Crystal & Symmetry & System & Method & E$_{f}$ [eV atom⁻¹] \\
\hline
Cd$_{2}$SnGeP$_{2}$Sb$_{2}$ & C2 & - & DFT (PBEsol) & 0.02 \\
HgFeRh4Al2 & P4/mmm & - & r2SCAN meta-GGA & -0.56 \\
La$_{2}$PtCuAl$_{4}$ & Amm2 & - & DFT (PBEsol) & -0.67 \\
CsIn$_{4}$I$_{5}$ & R$\bar{3}$m & - & PET-OMat-S (machine-learned potential) & -0.79 \\
In5PAs4 & I4/mmm & - & r2SCAN-L & -0.11 \\
Zr$_{3}$TaGe$_{2}$ & P$\bar{3}$m1 & - & DFT (PBEsol) & -0.53 \\
Ga$_{4}$N$_{2}$PSb & R3m & - & rev-vdW-DF2 & -0.16 \\
WTiSi$_{2}$C$_{4}$ & P3m1 & P3m1-ordered, unlike-pair fraction 30% & DFT (PBEsol) & 0.07 \\